Calculated properties

Q: What does LDA give for a (001) slab of orthorhombic Rb$_{2}$CuCl$_{2}$Br$_{2}$ in Cmce (3.6 Å film)?
A: The total magnetic moment per atom is 0.1 μ_B/atom.